{"formula": "rutile TiO2", "sg": "P42/mnm", "case": "Cr on Ti's site, charge +1, spin 1/2, about C1 symmetry, nucleus: Cr with 6 O at 1.62 to 2.25 Å, part of the defect and with the most spin", "xc": "DD-PBE0 on HSE06 geometries", "remark": "transition-metal guests' couplings missed their lab check; the orbital term is left out, and may be large", "isotropic ⁵³Cr hyperfine coupling constant [MHz]": 26.5, "anisotropic hyperfine constant b of ⁵³Cr (A∥ = a + 2b) [MHz]": 26.9}
{"formula": "diamond cubic elemental silicon", "case": "chromium–gallium defect pair (Cr_i–Ga_Si), charge 0, spin 5/2, about C3v symmetry, nucleus: Cr with 9 Si at 2.50 to 2.76 Å and 1 Ga at 2.51 Å, part of the defect and with the most spin", "xc": "PBEsol on HSE06 geometries", "remark": "transition-metal guests' couplings missed their lab check; the orbital term is left out, and may be large", "isotropic ⁵³Cr hyperfine coupling constant [MHz]": 13.2, "anisotropic hyperfine constant b of ⁵³Cr (A∥ = a + 2b) [MHz]": 0.15}
{"formula": "alpha-aluminum(III) oxide", "sg": "R-3c", "case": "chromium substitutional on aluminum (Cr_Al), charge -2, spin 5/2, about C3 symmetry, nucleus: Cr with 3 O at 2.01 Å, part of the defect and with the most spin", "xc": "r2SCAN on HSE06 geometries", "remark": "transition-metal guests' couplings missed their lab check; the orbital term is left out, and may be large; in a test radical the isotropic part was over 25% off the all-electron value", "isotropic ⁵³Cr hyperfine coupling constant [MHz]": 8.33, "anisotropic hyperfine constant b of ⁵³Cr (A∥ = a + 2b) [MHz]": 1.21}
{"formula": "hexagonal lanthanum sesquioxide", "sg": "P-3m1", "case": "chromium substitutional on lanthanum (Cr_La), charge -1, spin 2, about C1 symmetry, nucleus: Cr with 4 O at 2.00 to 2.11 Å, part of the defect and with the most spin", "xc": "DD-PBE0 on HSE06 geometries", "remark": "transition-metal guests' couplings missed their lab check; the orbital term is left out, and may be large", "isotropic ⁵³Cr hyperfine coupling constant [MHz]": 1.46, "anisotropic hyperfine constant b of ⁵³Cr (A∥ = a + 2b) [MHz]": -4.07}
{"formula": "antiferrodistortive strontium titanium trioxide", "case": "chromium substitutional on titanium (Cr_Ti), charge +1, spin 1/2, about C1 symmetry, nucleus: Cr with 6 O at 1.75 to 2.11 Å, part of the defect and with the most spin", "xc": "PBEsol on HSE06 geometries", "remark": "transition-metal guests' couplings missed their lab check; some of the distortion may be the host's own; the orbital term is left out, and may be large", "isotropic ⁵³Cr hyperfine coupling constant [MHz]": 25.8, "anisotropic hyperfine constant b of ⁵³Cr (A∥ = a + 2b) [MHz]": 23.6}